DFT results

Ga2CuRh (space group No. 67) was studied in DFT-r2SCAN, where its states at the Fermi level equals 0.11 per eV per atom.
UTl2I4Br2 (space group No. 12) was studied in r²SCAN+U, where its net moment equals 0.22 μB per atom.
Within r²SCAN+U shifted to the HSE06 gap, Na3LiNiRuO6 (space group C2) is found to have a calculated onset above band gap of 0.09 eV, an onset of direct absorption at 10 per μm of 2.46 eV, a direct absorption at 589 nm of 0.00 per μm and an efficiency of an ideal solar cell 0.5 μm thick by direct absorption of 12.6 %.
Pd7ScBa2P3 (space group No. 119) was studied in DFT-r2SCAN, where its mean Bader basin volume (Ba) equals 23.0 Å³, its mean Bader basin volume (Sc) equals 10.3 Å³, its mean Bader basin volume (Pd) equals 19.4 Å³ and its mean Bader basin volume (P) equals 18.2 Å³.
Within DFT-r2SCAN, Ga3Ni4V (space group No. 123) is found to have a net moment of 0.00 μB per atom.
ordered Cd0.8Zn0.2S (space group No. 160) was studied in DFT-r2SCAN, where its mean electron mass equals 0.17 electron masses.
Within r²SCAN+rVV10 shifted to the HSE06 gap, Tl2H2Te (space group No. 166) is found to have a refractive index at 589 nm (across c) of 3.96 and a refractive index at 589 nm (along c) of 3.72.
Within DFT-r2SCAN, BaSiO3 (space group No. 15) is found to have an elastic constant (C46) of 2.9 GPa.
Rb2PdPoO6 (space group P-3m1) was studied in r²SCAN + spin-orbit coupling, where its valence spin splitting equals 0.00 meV, its valence spin splitting coefficient α equals 0.00 eV Å, its conduction spin splitting equals 0.00 meV and its conduction spin splitting coefficient α equals 0.00 eV Å.
Within DFT-r2SCAN, Sc6CO2N3 (space group No. 12) is found to have an interband ε2 (3 eV) of 4.5 and an interband ε2 (5 eV) of 6.3.
C7H5N5 (space group No. 11) was studied in r²SCAN+rVV10, where its calculated least direct gap equals 3.70 eV.
Within DFT-r2SCAN, Pt4Cu3Si (space group I4/mmm) is found to have a plasma frequency of 6.15 eV, a rms Fermi velocity of 7.74 ×10⁵ m/s, a resistivity times mean free path of 10.5 ×10⁻¹⁶ Ω m², a lowest plasma frequency of 5.53 eV, a highest plasma frequency of 7.23 eV and a resistivity times mean free path along best axis of 7.84 ×10⁻¹⁶ Ω m².
Within r²SCAN + spin-orbit coupling, 1M-K3CoC6N6 is found to have a valence spin splitting of 0.00 meV, a valence spin splitting coefficient α of 0.00 eV Å, a conduction spin splitting of 0.00 meV and a conduction spin splitting coefficient α of 0.00 eV Å.
C22H18O8Zn (space group No. 5) was studied in r²SCAN+rVV10, where its elastic constant (C44) equals 8.6 GPa, its elastic constant (C55) equals 4.4 GPa, its elastic constant (C66) equals 2.9 GPa, its elastic constant (C15) equals 2.9 GPa, its elastic constant (C25) equals -1.4 GPa and its elastic constant (C35) equals -0.9 GPa.
Within r²SCAN+U, V2CoBaNa2O8 (space group No. 147) is found to have an other spins edge below the valence band top of 0.54 eV and an other spins edge above the conduction band bottom of 0.45 eV.
C7H3Cl2NO4 (space group P-1) was studied in r²SCAN+rVV10, where its mean Bader basin volume (C) equals 9.0 Å³, its mean Bader basin volume (H) equals 4.2 Å³, its mean Bader basin volume (O) equals 15.9 Å³, its mean Bader basin volume (N) equals 6.8 Å³ and its mean Bader basin volume (Cl) equals 29.6 Å³.
Within DFT-r2SCAN, ErRhGe (space group Pnma) is found to have a permittivity at 633 nm (ε1) of 5.4 and a permittivity at 633 nm (ε2) of 13.
Within DFT-HSE06, Cd2CaK2O4 (space group No. 12) is found to have a calculated band gap of 2.59 eV.
Within DFT-r2SCAN, CdSb2O6 (space group P-31m) is found to have a mean Bader basin volume (Cd) of 14.8 Å³, a mean Bader basin volume (Sb) of 9.0 Å³ and a mean Bader basin volume (O) of 13.8 Å³.
Within DFT-r2SCAN, CrSr2N3 (space group No. 63) is found to have a mean Bader charge (Sr) of 1.48 e, a mean Bader charge (Cr) of 1.67 e and a mean Bader charge (N) of -1.54 e.
Pd2Ca3Si4 (space group No. 12) was studied in DFT-r2SCAN, where its field gradient Vzz (Pd) equals 5.87 ×10²¹ V/m², its field gradient's asymmetry (Pd) equals 0.47, its quadrupole coupling size (Pd) equals 93.7 MHz and its highest NQR line (Pd) equals 27.0 MHz.
Within DFT-r2SCAN, CoRuZnGe (space group F-43m) is found to have a mean Bader charge (Co) of 0.00 e, a mean Bader charge (Ru) of -0.60 e, a mean Bader charge (Zn) of 0.41 e and a mean Bader charge (Ge) of 0.18 e.
BiZr6Sb (space group No. 200) was studied in DFT-r2SCAN, where its colour CIELAB (L*) equals 79, its colour CIELAB (a*) equals -2, its colour CIELAB (b*) equals 9 and its colour CIELAB (C*) equals 9.
Within r²SCAN+rVV10, Zr2AsSe2 (space group No. 166) (remark: metallic, and in good metals electrons carry most of the heat) is found to have a bulk over shear modulus of 1.64, a longitudinal sound speed of 3.85 km/s, a transverse sound speed of 2.23 km/s, a mean sound speed of 2.48 km/s, a Debye temperature of 258 K and a minimum lattice thermal conductivity of 0.57 W/(m K).
GaPt2Mg3Li2 (space group No. 115) was studied in DFT-r2SCAN, where its volume equals 15.6 Å³ per atom.
D03 Fe3Ge was studied in DFT-r2SCAN, where its colour CIELAB (L*) equals 82, its colour CIELAB (a*) equals -2, its colour CIELAB (b*) equals 9 and its colour CIELAB (C*) equals 9.
Ti3SCl7 (space group No. 143) was studied in r²SCAN+U+rVV10, where its nearest neighbours (Ti–Cl) equals 2.39 Å and its nearest neighbours (Ti–S) equals 2.41 Å.
Within DFT-r2SCAN, Au7Ga5 (space group P-1) is found to have a mean Bader charge (Au) of -0.44 e and a mean Bader charge (Ga) of 0.62 e.
Within DFT-r2SCAN, Hf4MgLa8O20 (space group No. 6) is found to have an electrons per atom (filled shells, La 5d) of 1.1, a band centre from the valence band top (filled shells, La 5d) of -5.17 eV, an electrons per atom (filled shells, La 4f) of 0.2, a band centre from the valence band top (filled shells, La 4f) of -4.20 eV, an electrons per atom (filled shells, Hf 5d) of 1.8 and a band centre from the valence band top (filled shells, Hf 5d) of -5.74 eV.
Within DFT-r2SCAN, InLaGe (space group No. 156) is found to have a unscreened plasma energy of free electrons of 1.91 eV, a least unscreened plasma energy over polarisations of 1.73 eV, a lowest plasmon of 12.18 eV, a sunlight absorbed by an opaque piece of 50 %, a daylight through a 10 nm film of 22 % and a width of hyperbolic range of 0.00 eV.
Within r²SCAN shifted to the HSE06 gap, CaCs6F8 (space group No. 148) is found to have a refractive index at 589 nm (across c) of 1.53 and a refractive index at 589 nm (along c) of 1.54.
CrBiPoO6 (space group No. 163) was studied in r²SCAN shifted to the HSE06 gap, where its refractive index at long wavelengths equals 2.84, its electronic permittivity equals 8.07, its refractive index at 589 nm equals 3.02, its birefringence at long wavelengths equals 0.566, its birefringence at 589 nm equals 0.356 and its onset of direct absorption at 1 per μm equals 1.49 eV.